Simulation summary

Crystal & System & Theory & Remark & Result \\
\hline
low-cristobalite SiO2(101) carrying 4.9 single (Q³) SiOH groups per 100 Å² & reaction O-Zr(NEtMe)3* + H2 → O-ZrH(NEtMe)2* + HNEtMe (co-reactant's ligand exchange; following O-H* + Zr(NEtMe)4 → O-Zr(NEtMe)3* + HNEtMe; the grafted Zr is bonded to one O and one OH of the surface), 1.63 nm² cell & r2SCAN+rVV10 & - & zero-point correction to the activation barrier (from the adsorbed state) 0.08 eV; zero-point correction to the transition-state energy (relative to the separated reactants) 0.12 eV; zero-point correction to the adsorption energy before reaction 0.05 eV; zero-point correction to the reaction energy (from the separated reactants to the separated products) 0.17 eV \\
Si(100)(2×1)-Cl, one Cl atop each dimer atom & etch step (*Si)SiCl3 + *Si-Cl → *Si-*Si + SiCl4(g), where the two that stay were already bonded before the step (SiCl4 leaving, with a neighbour's Cl; once the site has reacted with 2 Cl2; Ge in place of one of the site's Si neighbours), 1.18 nm² cell & r2SCAN+rVV10 & includes the strain of a crowded layer; other bonds change too & zero-point correction to the activation barrier (from an intermediate) -0.03 eV \\